Calculated properties

1. ScCu4In (F-43m): r2SCAN average on-site IFC (Sc) 99 N/m, average on-site IFC (Cu) 113 N/m, average on-site IFC (In) 104 N/m
2. AlB12C2 (Cm): r2SCAN average on-site IFC (Al) 275 N/m, average on-site IFC (B) 352 N/m, average on-site IFC (C) 472 N/m